{"formula": "ZnTiO3(0001) on top of Ca2ZnN2(001)", "xc": "r²SCAN+rVV10 with HSE06 band edges", "valence band discontinuity ΔE_v (positive if higher in the film) [eV]": -3.78, "conduction band discontinuity ΔE_c (positive if higher in the film) [eV]": -0.619}
{"formula": "KLaO2(10-14) on top of cubic ZnS(110), lattice match 2", "xc": "r²SCAN+rVV10 with HSE06 band edges", "valence band discontinuity ΔE_v (positive if higher in the film) [eV]": -0.652, "conduction band discontinuity ΔE_c (positive if higher in the film) [eV]": 1.07}